First-principles data

| Compound | Space group | Case | Method | Substitution energy E_sub [eV] |
|---|---|---|---|---|
| Nb4WCN4 | P3m1, no. 156 | sulfur replacing carbon (SC), 1 in every 4 substituted | PBEsol | -0.3 |